Computed values

harmonic transition-state theory on RPBE//rev-vdW-DF2 predicts that the reaction Ru(EtCp)(dmpd)* → Ru(dmpd)* + (EtCp)* on Ru(0001) precovered with 5.0 H per nm² (1.59 nm² cell, dmpd: 2,4-dimethylpentadienyl) (remark: the search may have missed a lower arrangement of the layer; DFT didn't follow the whole path; the saddle is mainly another motion than the bond's breaking; may be too fast, as any rise to the separated fragments isn't counted; the reactant is unbound in this method, so this means little) has a log10 of the forward rate constant in s⁻¹ at 200 °C of -1.0, a log10 of the forward rate constant in s⁻¹ at 300 °C of 1.4 and a log10 of the forward rate constant in s⁻¹ at 400 °C of 3.2.

harmonic transition-state theory on RPBE//rev-vdW-DF2 predicts that the reaction Zn(C2H5)* + H* → Zn* + C2H6* on Mo(110) (remark: only an estimate, as no saddle converged) has a 200 °C forward rate constant per site at unit coverages, log10(k/s⁻¹) of -4.0, a 300 °C forward rate constant per site at unit coverages, log10(k/s⁻¹) of -1.3, a 400 °C forward rate constant per site at unit coverages, log10(k/s⁻¹) of 0.7 and a log10 of the reverse rate constant in s⁻¹ at 300 °C, per site at unit coverages of -0.6.